Simulation summary

GGA-PBEsol run on Sr₂Cu₆As₅ (I4/mmm), (101) face, 8.2 Å film (remark: doubtful: the cells may differ in a second way, such as a distortion that only some of them made, so their differences needn't come from the stated change) finished: specific surface energy = 0.7 J/m2
GGA-PBEsol run on AgHS (C2/m), neutral Oᵢ, 24-atom cell, from the pure elements finished: E_f = -0.7 eV